DFT results

| Formula | Case | Theory | Remark | Result |
|---|---|---|---|---|
| bare Ti(0001) | ordered monolayer of the carboxylic acid C9H18O2 (R-COOH → RCOO* + ½ H2, R = octyl), 5.39 molecules per nm², 2 per cell | rev-vdW-DF2 | this kind of calculation missed its lab check; r2SCAN+rVV10's magnetism here may be an artefact; such changes were mostly too negative; a carboxylate has bent over, and binds through its carbon too; without spin, though the layer may be magnetic | coating-induced work function change -1.41 eV |
| amorphous indium gallium oxide with an atomic In:Ga ratio of 1:2 | 13 O atoms (those within 4 Å of the defect) at an O vacancy (charge +2; the missing O was bonded to 1 In and 2 Ga; nearest metals Ga at 1.8 Å, In at 2.1 Å, Ga at 2.6 Å, Ga at 3.2 Å and In at 3.3 Å) | r2SCAN meta-GGA | not checked against measurements; a learned potential made the glass; includes a lasting rearrangement of the glass; without the cell's charged background, about 0.2 eV higher per unit of positive charge | initial-state contribution to the mean oxygen 1s binding-energy shift from the same atoms in the absence of the defect 0.21 eV |
| near-interface Ga dangling bond (three N neighbours) with an extra Cl, Si3N4 on polar-face Al0.25Ga0.75N | within Al0.25Ga0.75N at 0.6 Å from interface 1, formed by Si3N4 and the metal-polar (0001) surface of Al0.25Ga0.75N | r2SCAN meta-GGA | one site in one model; the site was built around H, so may be tight; a lower structure may be missing; the passivant also bonds to other atoms; not checked against measurements | Cl binding energy at fixed charge state q = 0 (free-atom reference, positive = bound) 3.58 eV; Eb vs. free Cl atom (EF = Ev + Eg/2 in Al0.25Ga0.75N, > 0 if bound) 2.84 eV |
| AlN (wurtzite), Ca content 16.7% and Zr content 16.7% of cation sites | (0001) epitaxial film, biaxial strain of 0%, alloy modelled by one Al32Ca8Zr8N48 SQS, spatially uniform P reversal passing through hexagonal BN-like layers | HSE06 on r2SCAN+rVV10 geometries | not checked against measurements | ferroelectric switching barrier 305.1 meV per formula unit |